Simulation summary

At the DFT (r2SCAN) level, hexagonal Nb4FeS8 (P6_3/mmc) shows a mean Bader charge (Fe) of 1.21 e, a mean Bader charge (Nb) of 1.60 e and a mean Bader charge (S) of -0.95 e.
At the DFT (r2SCAN) level, ScMo5 (Cmmm) shows a mean Bader charge (Sc) of 1.37 e and a mean Bader charge (Mo) of -0.27 e.
At the DFT (r2SCAN) level, RbK2IF8 (I-4m2) shows a mean Bader charge (Rb) of 0.91 e, a mean Bader charge (K) of 0.91 e, a mean Bader charge (I) of 3.01 e and a mean Bader charge (F) of -0.72 e.
According to r2SCAN+rVV10, orthorhombic ThCuKSe3 (Cmcm) has a mean Bader charge (K) of 0.82 e, a mean Bader charge (Cu) of 0.30 e, a mean Bader charge (Th) of 2.21 e and a mean Bader charge (Se) of -1.11 e.
At the DFT (r2SCAN) level, tetragonal Sn2GaCoTe (P4/mmm) shows a mean Bader charge (Co) of -0.55 e, a mean Bader charge (Ga) of 0.34 e, a mean Bader charge (Sn) of 0.52 e and a mean Bader charge (Te) of -0.84 e.
At the DFT (r2SCAN) level, cubic Zn4AgY (F-43m) shows a mean Bader charge (Y) of 1.60 e, a mean Bader charge (Ag) of -0.36 e and a mean Bader charge (Zn) of -0.31 e.
According to DFT (r2SCAN), tetragonal Sn2InCa2 (P4/mbm) has a mean Bader charge (Ca) of 1.36 e, a mean Bader charge (In) of -0.41 e and a mean Bader charge (Sn) of -1.15 e.
According to DFT (r2SCAN), rhombohedral Cr8Fe3CuS16 (R3m) has a mean Bader charge (Cu) of 0.60 e, a mean Bader charge (Fe) of 1.15 e, a mean Bader charge (Cr) of 1.40 e and a mean Bader charge (S) of -0.96 e.